| crystal | symmetry | theory | width of the magnon spectrum [meV] |
|---|---|---|---|
| tetragonal CuFe₃Ti₄ | P4/mmm | r²SCAN | 481 |
| cubic AlCoVTi | F4̄3m | r²SCAN | 319 |
| tetragonal Fe₂TaTi₃ | P4/mmm | r²SCAN | 394 |